Computed values

HCl/hydroxylated m-HfO₂(001), θ(HCl) = 0.9 nm⁻², bridging OH before adsorption 7.6 nm⁻², 1.05 nm² slab cell | r2SCAN+rVV10 | Q_Bader (mean) of added Cl bound to 1 Hf: -0.74 e | mean Cl-Hf bond length for added Cl bonded to 1 Hf: 2.614 angstrom
AlN(10-10), with one OH on each top Al and one H on each top N, after replacing 2.2 OH per nm² by F, 0.93 nm² slab cell | r2SCAN+rVV10 (remark: the starting surface has a lower form) | Q_Bader (mean) of added F bound to 1 Al: -0.89 e | mean F-Al bond length for added F bonded to 1 Al: 1.674 angstrom
H-terminated Si(111) (one H per top Si atom) with 3.5 H per nm² additionally adsorbed, 1.15 nm² slab cell | r2SCAN+rVV10 (remark: a rebuilt layer, which a real surface needn't reach) | Q_Bader (mean) of added H bound to 1 Si: -0.68 e | mean H-Si bond length for added H bonded to 1 Si: 1.490 angstrom
Cl-covered GaAs(110) at a coverage of 4.4 Cl atoms/nm², starting from the clean surface, 1.35 nm² slab cell | r2SCAN+rVV10 (remark: a rebuilt layer, which a real surface needn't reach) | Q_Bader (mean) of added Cl bound to 1 Ga: -0.61 e | mean Cl-Ga bond length for added Cl bonded to 1 Ga: 2.187 angstrom
α-SiO₂(0001) (quartz, bare siloxane termination + 1.4 adsorbed HF per nm²), 1.44 nm² slab cell | r2SCAN+rVV10 (remark: a rebuilt layer, which a real surface needn't reach) | Q_Bader (mean) of added F bound to 1 Si: -0.86 e | mean F-Si bond length for added F bonded to 1 Si: 1.566 angstrom
clean (100) surface of cubic TaN after uptake of 20.8 F atoms/nm², 0.77 nm² slab cell | r2SCAN+rVV10 (remark: a rebuilt layer, which a real surface needn't reach; r2SCAN+rVV10's magnetism here may be an artefact; the slab may be too thin; the starting surface has a lower form) | average net charge from Bader analysis per added F atom coordinated by 2 Ta and located over 0.6 Å lower than at least one of them: -0.77 e | average d(F–Ta) (added F bound to 2 Ta, one or more of which sit over 0.6 Å above it): 2.085 angstrom
initially unpassivated copper (110) surface with oxygen adsorbed to an areal density of 11.2 atoms/nm², 0.72 nm² slab cell | r2SCAN+rVV10 (remark: a rebuilt layer, which a real surface needn't reach; r2SCAN+rVV10's magnetism here may be an artefact) | Q_Bader (mean) of added O bound to 4 Cu: -1.07 e | mean O-Cu bond length for added O bonded to 4 Cu: 1.960 angstrom
HCl-adsorbed GaN(101̄0) (surface density 3.0 HCl nm⁻², no preadsorbed species), 0.99 nm² slab cell | r2SCAN+rVV10 | Q_Bader (mean) of added Cl bound to 1 Ga: -0.63 e | mean Cl-Ga bond length for added Cl bonded to 1 Ga: 2.172 angstrom
initially clean α-MoO₃(010) surface after adsorption of 1.5 HF molecules per nm², 1.29 nm² slab cell | r2SCAN+rVV10 (remark: the slab may be too thin) | Q_Bader (mean) of added H bound to 1 F: 0.75 e | mean H-F bond length for added H bonded to 1 F: 0.944 angstrom
reconstructed hydroxylated hexagonal La₂O₃(0001) with OH groups after adsorption of 6.7 HF/nm², 1.20 nm² slab cell | r2SCAN+rVV10 (remark: a rebuilt layer, which a real surface needn't reach) | Q_Bader (mean) of added F bound to 2 La: -0.81 e | mean F-La bond length for added F bonded to 2 La: 2.432 angstrom
Si0.5Ge0.5(100)-(2×1), with one H on each dimer atom, after adsorbing 1.6 HCl per nm², 1.23 nm² cell | r2SCAN+rVV10 (remark: a rebuilt layer, which a real surface needn't reach; one random arrangement of the alloy) | Q_Bader (mean) of added H bound to 1 Si: -0.67 e | mean H-Si bond length for added H bonded to 1 Si: 1.493 angstrom
restructured clean β-Ga₂O₃(010) after a surface uptake of 7.3 HF nm⁻², 1.37 nm² slab cell | r2SCAN+rVV10 (remark: a rebuilt layer, which a real surface needn't reach) | Q_Bader (mean) of added H bound to 1 O: 0.66 e | mean H-O bond length for added H bonded to 1 O: 0.982 angstrom
initially unpassivated aluminum (111) surface with bromine adsorbed to an areal density of 3.6 atoms/nm², 0.83 nm² slab cell | r2SCAN+rVV10 | Q_Bader (mean) of added Br bound to 2 Al: -0.80 e | mean Br-Al bond length for added Br bonded to 2 Al: 2.607 angstrom
initially clean wurtzite ZnO(101̄0) surface after adsorption of 11.9 H atoms per nm², 1.34 nm² slab cell | r2SCAN+rVV10 | Q_Bader (mean) of added H bound to 1 Zn: -0.39 e | mean H-Zn bond length for added H bonded to 1 Zn: 1.549 angstrom
fluorinated bixbyite In2O3(111), with 3.4 bridging F per nm², after replacing 1.1 O per nm² by 2 F each, 1.78 nm² cell | r2SCAN+rVV10 | Q_Bader (mean) of added F bound to 2 In: -0.77 e | mean F-In bond length for added F bonded to 2 In: 2.147 angstrom
hydroxylated rutile SnO2(110), with 4.7 terminal OH and 4.7 bridging OH per nm², after adsorbing 6.2 HF per nm², 1.29 nm² slab cell | r2SCAN+rVV10 (remark: sensitive to the slab's thickness) | Q_Bader (mean) of added F bound to 1 Sn: -0.76 e | mean F-Sn bond length for added F bonded to 1 Sn: 1.967 angstrom